Simulation summary

Formula; Space group; Method; Result
BiSe2Ti; No. 13; r2SCAN; "size of the Ti NMR quadrupolar coupling CQ 18.5 MHz; highest Ti NQR frequency 3.97 MHz; Vzz(Se) 11.2 ×10²¹ V/m²; (Vxx − Vyy)/Vzz at the Se site 0.04"
HfScZr; No. 107; r2SCAN; "size of the Hf NMR quadrupolar coupling CQ 399 MHz; highest Hf NQR frequency 85.5 MHz; Vzz(Zr) -4.13 ×10²¹ V/m²; (Vxx − Vyy)/Vzz at the Zr site 0.00; size of the Zr NMR quadrupolar coupling CQ 17.6 MHz; highest Zr NQR frequency 5.28 MHz"
EuCo2Si2; I4/mmm; r2SCAN; "size of the Co NMR quadrupolar coupling CQ 34.7 MHz; highest Co NQR frequency 7.44 MHz; Vzz(Si) 2.94 ×10²¹ V/m²; (Vxx − Vyy)/Vzz at the Si site 0.00"
Mn2NbV; No. 123; r2SCAN; "size of the V NMR quadrupolar coupling CQ 1.18 MHz; highest V NQR frequency 0.252 MHz; Vzz(Mn) 0.17 ×10²¹ V/m²; (Vxx − Vyy)/Vzz at the Mn site 0.00; size of the Mn NMR quadrupolar coupling CQ 1.36 MHz; highest Mn NQR frequency 0.407 MHz"
Ni8PdV2; No. 2; r2SCAN; "size of the Pd NMR quadrupolar coupling CQ 112 MHz; highest Pd NQR frequency 32.5 MHz"
C13H9NOS; No. 4; r²SCAN+rVV10; "size of the N NMR quadrupolar coupling CQ 4.51 MHz; highest N NQR frequency 3.44 MHz; Vzz(S) 17.8 ×10²¹ V/m²; (Vxx − Vyy)/Vzz at the S site 0.98; size of the S NMR quadrupolar coupling CQ 29.8 MHz; highest S NQR frequency 17.1 MHz"
CrMoSe2S2; P-6m2; r²SCAN+rVV10; "size of the S NMR quadrupolar coupling CQ 9.56 MHz; highest S NQR frequency 4.78 MHz"
HfScSe3; No. 12; r2SCAN; "size of the Hf NMR quadrupolar coupling CQ 481 MHz; highest Hf NQR frequency 102 MHz"
Cu10MgSr; No. 47; r2SCAN; "size of the Mg NMR quadrupolar coupling CQ 8.32 MHz; highest Mg NQR frequency 2.49 MHz"
BaCu2As4; Fddd; r2SCAN; "size of the Cu NMR quadrupolar coupling CQ 9.68 MHz; highest Cu NQR frequency 4.84 MHz; Vzz(As) -24.1 ×10²¹ V/m²; (Vxx − Vyy)/Vzz at the As site 0.70; size of the As NMR quadrupolar coupling CQ 181 MHz; highest As NQR frequency 97.7 MHz"
KRb2SbSe4; No. 121; r²SCAN+rVV10; "size of the K NMR quadrupolar coupling CQ 3.72 MHz; highest K NQR frequency 1.86 MHz; Vzz(Sb) -0.21 ×10²¹ V/m²; (Vxx − Vyy)/Vzz at the Sb site 0.00; size of the Sb NMR quadrupolar coupling CQ 2.77 MHz; highest Sb NQR frequency 0.831 MHz"
Al6TiZn; No. 123; r2SCAN; "size of the Zn NMR quadrupolar coupling CQ 6.05 MHz; highest Zn NQR frequency 1.81 MHz"
CrIn5Zr; No. 123; r2SCAN; "size of the Cr NMR quadrupolar coupling CQ 1.14 MHz; highest Cr NQR frequency 0.568 MHz"
CaLaTe2; No. 166; r²SCAN+rVV10; "size of the La NMR quadrupolar coupling CQ 4.40 MHz; highest La NQR frequency 0.943 MHz; Vzz(Te) 0.42 ×10²¹ V/m²; (Vxx − Vyy)/Vzz at the Te site 0.00"
Mg2AlSi2; P4/mbm; r2SCAN; "size of the Al NMR quadrupolar coupling CQ 4.30 MHz; highest Al NQR frequency 1.29 MHz; Vzz(Si) 0.91 ×10²¹ V/m²; (Vxx − Vyy)/Vzz at the Si site 0.54"
SrTa2N4; Cmcm; r2SCAN; "size of the Ta NMR quadrupolar coupling CQ 1159 MHz; highest Ta NQR frequency 240 MHz"